DFT results

pristine (001) facet of C54-type TiSi2, surface Ti atom (bonded to 8 Si, and to O of the adsorbate; 0.1 Å above the adsorbate-free surface's top heavy atom) beside reacted W(CO)6 (split into C6O5W (on Si and Ti) and O (on Si and Ti)), surface coverage 0.64 nm⁻² | RPBE ΔSCF on r²SCAN+rVV10 geometries (remark: its lab check passed, but had no case like this; the thin slab distorts; the surface is metastable, as it has a lower form; other products may be lower) | core-level Ti 2p3/2 binding-energy shift (relative to the substrate's own line): 0.54 eV
interstitial oxygen in amorphous In2O3, at a site where it sits at charge 0 as a peroxide ion, one O bonded to In at 2.16 and 2.22 Å, the other O to In at 2.11, 2.33 and 2.53 Å, E_F at the CBM, referenced to ½O2 | HSE06 (relaxed in HSE06) (remark: a learned potential made the glass; not checked against measurements, and a related check on crystals missed; one site in one model) | formation energy (charge -1): 0.41 eV | formation energy (charge -2): -0.60 eV
amorphous Ga-Zn-O with Ga:Zn = 2:1, O atom (bonded to 2 Ga and 1 Zn; 2.87 Å from the defect) at an O vacancy holding one H (charge +1; as H on metal; the missing O was bonded to 2 Ga and 1 Zn; nearest metals Ga at 1.7 Å, Zn at 2.0 Å, Ga at 2.5 Å, Zn at 2.9 Å and Ga at 3.1 Å) | r2SCAN meta-GGA (remark: such values missed their lab check; a learned potential made the glass; includes a lasting rearrangement of the glass) | quadrupole coupling C_Q of ¹⁷O: 4.68 MHz | field-gradient asymmetry η: 0.46
amorphous mixed oxide of indium, gallium and zinc in the atomic proportions 1:3:6, Zn atom (bonded to 4 O; 4.00 Å from the defect) at interstitial H (charge +1; as a hydroxyl; nearest metals Zn at 2.5 Å, Zn at 2.5 Å, Zn at 2.6 Å, Ga at 3.1 Å and In at 3.6 Å) | r2SCAN meta-GGA (remark: such values missed their lab check; a learned potential made the glass; includes a lasting rearrangement of the glass; the sign means little, as η is near 1) | quadrupole coupling C_Q of ⁶⁷Zn: 8.1 MHz | field-gradient asymmetry η: 0.92